Calculated properties

* Ge$_4$Si$_3$ (Cm, monoclinic), neutral Si vacancy (V$_\text{Si}$) (site 4 of 6), Ge-rich limit, 42-atom supercell: DFT-PBEsol (remark: doubtful: a label or description may not fit the structure that was computed) ΔE$_f$ 2.54 eV
* In$_3$Se$_2$ (C2/m, monoclinic): DFT-PBEsol lattice parameter along the a axis 7.075 angstrom, unit cell dimension b 4.089 angstrom, length of lattice vector c 9.293 angstrom, mass density 6.421 g/cc, mean nearest-neighbor separation 2.865 angstrom, average nearest-neighbor distance around Se (CN = 6) 2.929 angstrom